First-principles data

With rev-vdW-DF2//r²SCAN+rVV10, we obtain for the etch step (*CH2)(*O)2SiF + HF(g) + NH3(g) → (*CH2)(*O)SiF2 + *OH + NH3(g) (HF breaking the Si-O back bond, with NH3 as the proton's relay; CH2 in place of one of the site's O neighbours) on α-cristobalite SiO2(101) with 4.9 single silanols per nm² (1.63 nm² cell) (remark: not checked against measurements; a proton is already shared or passed in the adsorbed state) an energy change on co-adsorbing the two unreacted molecules (negative means bound) of -1.79 eV.